CuGaTe2 in R3m; r²SCAN+rVV10; abs(C_Q) for Ga: 24.1 MHz; highest nuclear quadrupole resonance frequency of gallium: 12.0 MHz
Zr2MoIr in P4/mmm; DFT (r2SCAN); abs(C_Q) for Mo: 2.85 MHz; highest nuclear quadrupole resonance frequency of molybdenum: 0.854 MHz
MnVTe4 in P2/m; r²SCAN+rVV10; abs(C_Q) for V: 4.70 MHz; highest nuclear quadrupole resonance frequency of vanadium: 0.950 MHz
Rb2Li2PdO4 in C2/m; DFT (r2SCAN); abs(C_Q) for Li: 0.259 MHz; highest nuclear quadrupole resonance frequency of lithium: 0.130 MHz
MgHf2MnIr2Al2 in P-4m2; DFT (r2SCAN); abs(C_Q) for Hf: 343 MHz; highest nuclear quadrupole resonance frequency of hafnium: 69.2 MHz; manganese electric field gradient (V_zz): 0.08 ×10²¹ V/m²; η of the EFG at Mn: 0.00; abs(C_Q) for Mn: 0.600 MHz; highest nuclear quadrupole resonance frequency of manganese: 0.180 MHz
Rb8OBr3Cl3 in R-3m; r²SCAN+rVV10; abs(C_Q) for Br: 10.1 MHz; highest nuclear quadrupole resonance frequency of bromine: 5.59 MHz; chlorine electric field gradient (V_zz): 0.36 ×10²¹ V/m²; η of the EFG at Cl: 0.69; abs(C_Q) for Cl: 0.704 MHz; highest nuclear quadrupole resonance frequency of chlorine: 0.379 MHz
Cs2NbI4F2 in I4/mmm; r²SCAN+rVV10; abs(C_Q) for Nb: 95.2 MHz; highest nuclear quadrupole resonance frequency of niobium: 15.9 MHz; iodine electric field gradient (V_zz): 28.9 ×10²¹ V/m²; η of the EFG at I: 0.16; abs(C_Q) for I: 480 MHz; highest nuclear quadrupole resonance frequency of iodine: 143 MHz
Zr2PtBe2 in P4/mbm; DFT (r2SCAN); abs(C_Q) for Be: 0.114 MHz; highest nuclear quadrupole resonance frequency of beryllium: 0.060 MHz
BaNiIn in C2/m; DFT (r2SCAN); abs(C_Q) for Ni: 10.9 MHz; highest nuclear quadrupole resonance frequency of nickel: 5.45 MHz; indium electric field gradient (V_zz): 12.2 ×10²¹ V/m²; η of the EFG at In: 0.01; abs(C_Q) for In: 227 MHz; highest nuclear quadrupole resonance frequency of indium: 37.8 MHz
Ba2SrWO6 in I4/m; DFT (r2SCAN); abs(C_Q) for Sr: 3.01 MHz; highest nuclear quadrupole resonance frequency of strontium: 0.502 MHz; tungsten electric field gradient (V_zz): 1.70 ×10²¹ V/m²; η of the EFG at W: 0.00
RbK2NaI4 in P2/m; r²SCAN+rVV10; abs(C_Q) for Na: 0.223 MHz; highest nuclear quadrupole resonance frequency of sodium: 0.112 MHz
Sr2MnWO6 in P2_1/c; r²SCAN+U; abs(C_Q) for Mn: 3.70 MHz; highest nuclear quadrupole resonance frequency of manganese: 1.09 MHz; tungsten electric field gradient (V_zz): 1.74 ×10²¹ V/m²; η of the EFG at W: 0.60